- zinc blende indium(III) phosphide, Ta-for-In substitution (Ta_In), in its lowest form at each charge: DD-r²SCAN isotropic elastic dipole in charge state 0 (positive for lattice expansion) -1.9 eV